Computed values

* monoclinic Tl$_2$AcPu$_3$O$_{12}$ (No. 12): r2SCAN+U Bader volume averaged over Tl sites 31.8 Å^3, Bader volume averaged over Ac sites 20.6 Å^3, Bader volume averaged over Pu sites 14.0 Å^3, Bader volume averaged over O sites 15.3 Å^3
* orthorhombic Np$_2$O$_2$Cl$_4$F (No. 65): r²SCAN volume per atom 24 Å³ per atom